Simulation summary

compound; symmetry; theory; remark; net spin moment [μB/atom]
La2BiV2O8(AsO4); C2/c; DFT (r2SCAN); -; 0.00
monoclinic La2(N3)NF2; C2/m; r2SCANh; -; 0.00
rhombohedral Au4Sn; R-3m; vdW-DF-cx; -; 0.00
Re3CoOs; P21/m; DFT (r2SCAN); the magnetic order is undecided; 0.15
rhombohedral GaAl2Si4As3; R3m; r2SCANh; -; 0.00
Ca3Fe2O7; P21; DFT (r2SCAN); the magnetic order is undecided; 0.00
tetragonal Nb4OsGe3; I4/mcm; DFT (r2SCAN); -; 0.00
cubic Sr3Cd3Sb4; I-43d; DFT (r2SCAN); -; 0.00
tetragonal MgB2O4; I41/acd; DFT (r2SCAN); -; 0.00
rhombohedral CdGa26P26S; R3m; r2SCANh; -; 0.00
monoclinic PbBiMnO4; P21; r2SCAN+U; -; 0.57
Sb2TeSe2; R3m; r2SCAN+rVV10; -; 0.00
triclinic Cs3CuO3; P-1; DFT (r2SCAN); -; 0.00
IrBe2Al; Fm-3m; DFT (PBEsol); -; 0.00
TmH2; Fm-3m; DFT (PBEsol); 4f moments left out; 0.00
trigonal YAlTeO6; P312; hybrid DFT (HSE06); -; 0.00